When an O atom (bonded to 2 In and 1 Ga at 1.80 to 2.16 Å) in InGaZnO4 (amorphous, quench rate = 3 K/ps) (defect-free quenched configuration #7) is calculated with r²SCAN with semicore states (remark: such values missed their lab check; a learned potential made the glass), the ¹⁷O quadrupolar coupling constant C_Q is 5.18 MHz.